DFT results

| compound | system | theory | remark | In 3d core-level shift (CLS) from the mean In binding energy in the pristine film [eV] |
|---|---|---|---|---|
| glassy InGaZnO₄ | In atom (neighbours O at 2.11, 2.12, 2.16, 2.18, 2.30 and 2.41 Å; nearest metal Ga at 3.00 Å; 2.46 Å from the defect) at interstitial H (charge +1; as a hydroxyl; nearest metals Zn at 2.3 Å, Zn at 2.5 Å, In at 2.5 Å, In at 2.6 Å and In at 2.8 Å) | r²SCAN ΔSCF | not checked against measurements; a learned potential made the glass; without the cell's charged background, about 0.2 eV higher per unit of positive charge | -0.20 |